Computed values

r²SCAN predicts that NbV₅C₃ in C2/m has a net magnetic moment of 0.00 μB/atom.
r²SCAN gives NiNb₂O₆ in P4₂/mnm a net magnetic moment of 0.00 μB/atom.
r²SCAN predicts that ScOsB2 in Pnma has a net magnetic moment of 0.00 μB/atom.
r²SCAN+rVV10 gives YSc₃P₄ in Cmmm a net magnetic moment of 0.00 μB/atom.